| compound | case | theory | remark | result |
|---|---|---|---|---|
| amorphous NbN with one Nb atom replaced by W | arithmetic mean over sites | PBEsol on r²SCAN geometries | not checked against measurements; a learned potential made the glass; the electronic state varies in some hops; sites were chosen for an easy hop of the host's atom | energy barrier for hopping into an adjacent Nb vacancy 1.58 eV; vacancy-assisted diffusion activation energy measured from the Nb self-diffusion value (difference of migration barriers, less the binding to the vacancy) 0.09 eV |
| amorphous NbN with one Nb atom replaced by Cu | arithmetic mean over sites | RPBE on r²SCAN geometries | not checked against measurements; a learned potential made the glass; some hops end in hardly any well; only 2 sites gave a value; sites were chosen for an easy hop of the host's atom | energy barrier for hopping into an adjacent Nb vacancy 0.17 eV |
| Rh on Nb's site in amorphous NbN | mean over sites | RPBE on r²SCAN geometries | not checked against measurements; a learned potential made the glass; some hops end in hardly any well; sites were chosen for an easy hop of the host's atom | energy barrier for hopping into an adjacent Nb vacancy 0.78 eV; vacancy-assisted diffusion activation energy measured from the Nb self-diffusion value (difference of migration barriers, less the binding to the vacancy) -0.53 eV |